Calculated properties

r2SCAN on HSE06 geometries run on monoclinic HfO2 [P21/c], N on O's site next to Nb on Hf's site, charge -1, spin 1/2, on the O site with 4 Hf at a mean 2.20 Å, about C1 symmetry, nucleus: Nb with 6 O at 2.05 to 2.26 Å and 1 N at 2.12 Å, part of the defect and with the most spin (remark: not checked against measurements) finished: quadrupole coupling eQVzz/h of ⁹³Nb = -115 MHz
DD-PBE0 on HSE06 geometries run on beta-silicon nitride [P63/m, #176], Nb replacing Si, charge 0, spin 1/2, about Cs symmetry, nucleus: Nb with 5 N at 1.94 to 2.76 Å, part of the defect and with the most spin (remark: not checked against measurements) finished: quadrupole coupling eQVzz/h of ⁹³Nb = -59.3 MHz